Simulation summary

formula; case; method; minimum S-Ru distance from the solute [Å]; minimum S-Al distance from the solute [Å]; site volume of the S solute from Voronoi tessellation [Å^3]
substitutional S at the Al site of the Σ5 (210)[001] symmetric tilt grain boundary in CsCl-type RuAl; ground-state solute position, one solute per 1.19 nm² of boundary; r²SCAN; 2.29; 2.70; 11.4